Simulation summary

NaAgTeI6 [R3] was studied in rVV10, where its bulk modulus equals 18 GPa.
orthorhombic GdRhSi (110) [Pnma, #62] (3.7 Å slab) was studied in optPBE-vdW, where its net moment equals 2.4 μB/atom.
Within PBEsol, tetragonal ordered Hf2.5Ti0.5Rh2 [P4/mmm, #123] is found to have a bulk modulus of 172 GPa.
Within r2SCAN, Fe3Pt4PdNi4 [Pm] is found to have a density of states within about 0.4 eV of the Fermi level of 0.659 states/eV per atom, a spin polarisation near the Fermi level of -54.43 % and a largest spin moment on one atom of 3.373 μB.
Within HSE03, monoclinic ordered SnPtS0.5Se3.5 [Cm, #8] is found to have a calculated smallest direct gap of 1.028 eV and a hole mass (harmonic mean over directions) of 0.384 m_e.
Li3Al2GaO6 [Cm] was studied in GW (G₀W₀@HSE06), where its calculated band gap equals 4.5 eV.
tetragonal lithium strontium orthosilicate [I-42m, #121] was studied in HSE06, where its calculated widest gap near the Fermi level equals 6.944 eV and its calculated gap between filled and empty levels equals 6.944 eV.
Ag4Hg2SiGeS8 [Pm] was studied in MS0 (remark: doubtful: it includes the strain energy of another functional's geometry), where its energy of mixing from Ag2HgSiS4 and Ag2HgGeS4 in the Pmn21 structure equals 0.505 meV/atom.